Computed values

formula & symmetry & functional & remark & result \\
\hline
La3P2Te & Immm & WC & without LO-TO splitting & highest zone-center phonon 254 cm-1 \\
Na3H2F & P-3m1 & WC & doubtful & hole mass (harmonic mean over directions) 2.152 m_e \\
potassium rhodium selenide KRhSe$_2$ & R3m, No. 160 & DFT-r2SCAN & - & lowest optical phonon at the zone centre (negative if imaginary) 102.0 cm⁻¹; mean lattice thermal conductivity at 300 K 6.298 W/(m K); lattice thermal conductivity across the c axis at 300 K 8.228 W/(m K); lattice thermal conductivity along the c axis at 300 K 2.437 W/(m K); mean lattice thermal conductivity at 300 K with a single isotope of each element 6.442 W/(m K) \\
yttrium germanide Y$_2$Ge & R$\bar{3}$m, No. 166 & mBEEF & - & density of states within about 0.2 eV of the Fermi level 0.687 states/eV per atom; mean Fermi velocity 2.844 10⁵ m/s \\